formula, symmetry, system, theory, result, experimental value
hexagonal Rb2Te2, P-62m, -, r²SCAN+rVV10, magnetic moment 0.00 μB/atom, -
trigonal Bi2Mg2Th, P-3m1, (10-10) surface, DFT-r2SCAN, surface energy 0.48 J/m2, -
hexagonal TlSc2C, P63/mmc, -, DFT-r2SCAN, bulk modulus 89 GPa, -
cubic Au3La3As4, I-43d, -, "a learned potential, quasi-harmonic to first order, on a structure that the potential relaxed and DFT didn't", mean linear thermal expansion at 300 K by a learned potential 12.2 10⁻⁶/K; mean linear thermal expansion from 300 to 1000 K by a learned potential 12.5 10⁻⁶/K; mean Grüneisen parameter at 300 K by a learned potential 2.00; thermal pressure coefficient at 300 K by a learned potential 3.49 MPa/K; thermal expansion along a at 300 K by a learned potential 12.2 10⁻⁶/K; thermal expansion along b at 300 K by a learned potential 12.2 10⁻⁶/K, -
NaSr2Ta3O9, P-3c1, -, DFT-r2SCAN, contrast of the reflectance between polarisations at 633 nm 3 points; mean ε2 of the transitions between bands from 800 to 2500 nm 0.6; mean absorption of a small sphere in water from 700 to 1350 nm 55.9 μm² per μm³; mean absorption of a small sphere in water from 400 to 700 nm 5.1 μm² per μm³, -
tetragonal Mo2B, I4/m, -, DFT-r2SCAN, resistivity at 300 K 30.7 μΩ cm, "Mo2B (CuAl2 type, I4/mcm): resistivity = 40 μΩ cm"
tetragonal AlGaZnGeN4, I-4, "temperature: 600, bands: hse06, carriers: holes, doping: 21", phonons at Γ and the response to a field (r²SCAN), "static permittivity, as AMSET was given it 9.4; polar phonon's effective energy 90 meV", -
ZnO, -, -, fully quasi-harmonic phonons in HSE06 (with r²SCAN's k-mesh correction), mean linear thermal expansion at 300 K in the full quasi-harmonic approximation by HSE06 4.9 10⁻⁶/K, "linear thermal expansion coefficient = 3 10⁻⁶/K (ceramic, 298 K, 0.5% porosity)"